Computed values

gaseous CoH(CO)4 (name: tetracarbonylhydridocobalt) was studied in ωB97X-D3(BJ), where its largest C-Co-H angle equals 180 degrees.